Calculated properties

At the HSE06 (partly with r2SCAN force constants) + T-matrix and Boltzmann transport level, a carbon interstitial in aluminum nitride (charge -2, no free-carrier scattering, 1e20 defects/cm³, 300 K, relaxation-time approximation) (remark: the same calculation in r2SCAN missed its lab check on dopants that give free carriers; the defect's scattering is probably a little low; from a small supercell, whose images affect the defect strongly) shows a cut-off frequency below which phonon modes account for 50% of the lattice heat conduction of 3.1 THz and a MFP at the 50% point of the phonon thermal conductivity accumulation function of 510 nm.
At the HSE06 ΔSCF on r2SCAN geometries level, the nearest metal to an H on metal at an O vacancy holding one H (charge -1; with two electrons trapped on metals) in amorphous In-Ga-Zn-O (In:Ga:Zn = 3:1:1) (remark: not checked against measurements; a learned potential made the glass; most sites may ionize in a larger cell; most sites are probably less stable than at charge +1) shows a dispersion (1 s.d.) of zinc 2p core-level shifts among the 5 such sites occupied by zinc of 0.49 eV.